| Crystal | Space group | System | Method | Strain energy per atom [meV per atom] | Uniaxial tensile stress (negative in compression) [GPa] |
|---|---|---|---|---|---|
| Ge3Si11 | R3m | +2.4% [1-100] uniaxial strain | Tersoff (force field) | 5.193 | 3.388 |